{"formula": "trigonal V8Ta3Zr", "sg": "P3m1", "xc": "r²SCAN", "Zr-4d N(EF) per eV per Zr atom": 0.71, "Ta-5d N(EF) per eV per Ta atom": 0.68, "V-3d N(EF) per eV per V atom": 1.07}
{"formula": "NpBe2Si2", "sg": "P4/nmm", "xc": "r²SCAN", "Np-6d N(EF) per eV per Np atom": 0.29, "Np-5f N(EF) per eV per Np atom": 0.77, "Si-3p N(EF) per eV per Si atom": 0.11}
{"formula": "hexagonal Ni2Mg", "sg": "P6_3/mmc", "xc": "r²SCAN", "Ni-3d N(EF) per eV per Ni atom": 1.34}
{"formula": "orthorhombic Ti2Si3", "sg": "Fmmm", "xc": "r²SCAN", "Ti-3d N(EF) per eV per Ti atom": 0.43, "Si-3p N(EF) per eV per Si atom": 0.040}
{"formula": "triclinic IrIn6Se2S", "sg": "P1", "xc": "r²SCAN+rVV10", "In-5s N(EF) per eV per In atom": 0.11, "In-5p N(EF) per eV per In atom": 0.16, "Ir-5d N(EF) per eV per Ir atom": 0.39, "Se-4p N(EF) per eV per Se atom": 0.13, "S-3p N(EF) per eV per S atom": 0.12}
{"formula": "orthorhombic Ga4Pt2Ba", "sg": "Immm", "xc": "r²SCAN", "Ba-5d N(EF) per eV per Ba atom": 0.30, "Pt-5d N(EF) per eV per Pt atom": 0.25, "Ga-4s N(EF) per eV per Ga atom": 0.038, "Ga-4p N(EF) per eV per Ga atom": 0.30}
{"formula": "TiTaW14", "sg": "Cmmm", "xc": "r²SCAN", "Ti-3d N(EF) per eV per Ti atom": 0.36, "Ta-5d N(EF) per eV per Ta atom": 0.22, "W-5d N(EF) per eV per W atom": 0.26}
{"formula": "rhombohedral HgAg6F12", "sg": "R-3", "xc": "r²SCAN", "Ag-4d N(EF) per eV per Ag atom": 0.77, "Hg-5d N(EF) per eV per Hg atom": 0.059, "F-2p N(EF) per eV per F atom": 0.19}
{"formula": "tetragonal Ni4YbAs2", "sg": "P4_2/mnm", "xc": "r²SCAN", "Yb-5d N(EF) per eV per Yb atom": 0.41, "Yb-4f N(EF) per eV per Yb atom": 1.25, "Ni-3d N(EF) per eV per Ni atom": 0.86, "As-4s N(EF) per eV per As atom": 0.029, "As-4p N(EF) per eV per As atom": 0.43}
{"formula": "hexagonal RhLa2Sr", "sg": "P6_3/mmc", "xc": "r²SCAN", "Sr-4d N(EF) per eV per Sr atom": 0.78, "La-5d N(EF) per eV per La atom": 0.72, "La-4f N(EF) per eV per La atom": 0.064, "Rh-4d N(EF) per eV per Rh atom": 0.10}
{"formula": "tetragonal Pt4Mg2SrGe4", "sg": "I-42m", "xc": "r²SCAN", "Sr-4d N(EF) per eV per Sr atom": 0.33, "Pt-5d N(EF) per eV per Pt atom": 0.21, "Ge-4s N(EF) per eV per Ge atom": 0.050, "Ge-4p N(EF) per eV per Ge atom": 0.44}
{"formula": "tetragonal Ga2AgRh4Cr", "sg": "P4/mmm", "xc": "r²SCAN", "Cr-3d N(EF) per eV per Cr atom": 0.42, "Rh-4d N(EF) per eV per Rh atom": 0.47, "Ag-4d N(EF) per eV per Ag atom": 0.075, "Ga-4s N(EF) per eV per Ga atom": 0.016, "Ga-4p N(EF) per eV per Ga atom": 0.068}
{"formula": "Ti2PtGa2", "sg": "P4/mbm", "xc": "r²SCAN", "Ti-3d N(EF) per eV per Ti atom": 1.00, "Pt-5d N(EF) per eV per Pt atom": 0.22, "Ga-4s N(EF) per eV per Ga atom": 0.016, "Ga-4p N(EF) per eV per Ga atom": 0.11}
{"formula": "orthorhombic AuPtLa", "sg": "Pmma", "xc": "r²SCAN", "La-5d N(EF) per eV per La atom": 0.55, "La-4f N(EF) per eV per La atom": 0.057, "Pt-5d N(EF) per eV per Pt atom": 0.14, "Au-5d N(EF) per eV per Au atom": 0.060}
{"formula": "tetragonal Ga2Ir2Co2TiHf", "sg": "P-4m2", "xc": "r²SCAN", "Hf-5d N(EF) per eV per Hf atom": 0.27, "Ti-3d N(EF) per eV per Ti atom": 0.45, "Co-3d N(EF) per eV per Co atom": 0.27, "Ir-5d N(EF) per eV per Ir atom": 0.23, "Ga-4s N(EF) per eV per Ga atom": 0.020, "Ga-4p N(EF) per eV per Ga atom": 0.20}
{"formula": "tetragonal In3CuBa", "sg": "I4mm", "xc": "r²SCAN", "Ba-5d N(EF) per eV per Ba atom": 0.49, "Cu-3d N(EF) per eV per Cu atom": 0.093, "In-5s N(EF) per eV per In atom": 0.058, "In-5p N(EF) per eV per In atom": 0.37}
{"formula": "monoclinic FeNb2Ge2", "sg": "C2/m", "xc": "r²SCAN", "Nb-4d N(EF) per eV per Nb atom": 0.56, "Fe-3d N(EF) per eV per Fe atom": 0.75, "Ge-4s N(EF) per eV per Ge atom": 0.008, "Ge-4p N(EF) per eV per Ge atom": 0.066}
{"formula": "ErNiAl", "sg": "P-62m", "xc": "r²SCAN", "Er-5d N(EF) per eV per Er atom": 0.81, "Ni-3d N(EF) per eV per Ni atom": 0.49, "Al-3p N(EF) per eV per Al atom": 0.63}
{"formula": "rhombohedral TiYN2", "sg": "R-3m", "xc": "r²SCAN", "Y-4d N(EF) per eV per Y atom": 0.25, "Ti-3d N(EF) per eV per Ti atom": 0.83, "N-2p N(EF) per eV per N atom": 0.091}
{"formula": "hexagonal SnMg14Si", "sg": "P-6m2", "xc": "r²SCAN", "Sn-5s N(EF) per eV per Sn atom": 0.044, "Sn-5p N(EF) per eV per Sn atom": 0.56, "Si-3p N(EF) per eV per Si atom": 0.62}
{"formula": "Y2Mg2Ag", "sg": "I4/mmm", "xc": "r²SCAN", "Y-4d N(EF) per eV per Y atom": 0.95, "Ag-4d N(EF) per eV per Ag atom": 0.069}
{"formula": "orthorhombic In8Pd3Sr3", "sg": "Immm", "xc": "r²SCAN", "Sr-4d N(EF) per eV per Sr atom": 0.31, "Pd-4d N(EF) per eV per Pd atom": 0.13, "In-5s N(EF) per eV per In atom": 0.035, "In-5p N(EF) per eV per In atom": 0.32}
{"formula": "orthorhombic AgY6S4", "sg": "Cmcm", "xc": "r²SCAN", "Ag-4d N(EF) per eV per Ag atom": 0.071, "Y-4d N(EF) per eV per Y atom": 0.75, "S-3p N(EF) per eV per S atom": 0.069}
{"formula": "tetragonal Ga3Pt4PdCa2", "sg": "P-4m2", "xc": "r²SCAN", "Ca-3d N(EF) per eV per Ca atom": 0.32, "Pd-4d N(EF) per eV per Pd atom": 0.48, "Pt-5d N(EF) per eV per Pt atom": 0.27, "Ga-4s N(EF) per eV per Ga atom": 0.12, "Ga-4p N(EF) per eV per Ga atom": 0.45}